{"compound": "tetragonal Fe2CoNi", "space_group": "P4/mmm", "system": "strained +3% in shear between [001] and [100]", "method": "PBEsol", "calculated E_g [eV]": 0.00}
{"compound": "CrSBr", "system": "sheet", "method": "PBE", "net magnetization [μ_B/atom]": 1.00}
{"compound": "BaAl2HfO6", "space_group": "P4/mmm", "system": "at 20 GPa", "method": "LDA", "calculated direct band gap [eV]": 2.552}
{"compound": "SiGe5P8", "space_group": "Pm", "method": "PBEsol", "volume per atom [Å3/atom]": 22.2}